DFT results

1. SbSO (I4/mmm), +2% uniaxial strain along [110]: r2SCAN meta-GGA mean ε$_{trans}$ -0.369 %
2. TaPO5 (P4/nmm), at 10 GPa: DFT (PBEsol) static dielectric constant ε$_0$ 14
3. LaZnN (lanthanum zinc nitride) (P4$_2$/mmc), on the lattice of LaNiN: DFT (PBEsol) DOS near E$_F$ (about ±0.2 eV) 0.725 states/eV per atom, isotropically averaged Drude plasma energy 4.694 eV, unscreened plasma energy in the basal plane 5.136 eV, c-axis unscreened plasma energy 3.653 eV, directionally averaged resistivity–mean free path product 10.93 10⁻¹⁶ Ω m², basal-plane ρλ 9.332 10⁻¹⁶ Ω m²
4. intermetallic Mg$_2$ScPb (P4/mmm), on the lattice of Mg2ScSn: DFT (PBEsol) (remark: without LO-TO splitting) maximum zone-center phonon frequency (no LO-TO splitting) 271 cm-1